| formula | symmetry | functional | remark | formation enthalpy [eV/atom] |
|---|---|---|---|---|
| Co6N | P-31m | RPA@PBEsol | doubtful: it includes the strain energy of another functional's geometry | 0.14 |